* trigonal Ir2Ba4O9 in P321: r²SCAN V/N 16.7 Å^3/atom
* Ti5MnC6 in C2/m: r²SCAN V/N 9.9 Å^3/atom
* tetragonal TiZnMgO4 in P4122: r²SCAN V/N 10.6 Å^3/atom
* hexagonal InSrGe4N7 in P63mc: r²SCAN V/N 12.8 Å^3/atom
* trigonal Mg9Sb2AsN3 in P-3m1: r2SCAN+rVV10 V/N 15.8 Å^3/atom
* tetragonal In2Cu5Ti in P4/mmm: r²SCAN V/N 14.5 Å^3/atom
* rhombohedral Sn3Ti4CaO12 in R-3: r²SCAN V/N 15.4 Å^3/atom
* rhombohedral Tl2Zr4C3 in R-3m: r²SCAN V/N 17.2 Å^3/atom
* cubic TiHfRa2O6 in Fm-3m: r²SCAN V/N 14.1 Å^3/atom
* monoclinic WZnCaO5 in P21/c: r²SCAN V/N 15.3 Å^3/atom
* trigonal Sc11AcTe12 in P-31m, ISPIN = 1: r2SCAN+rVV10 V/N 26.6 Å^3/atom
* monoclinic Sn12ScCd2Ag3Te18 in P2/m: r²SCAN V/N 30.2 Å^3/atom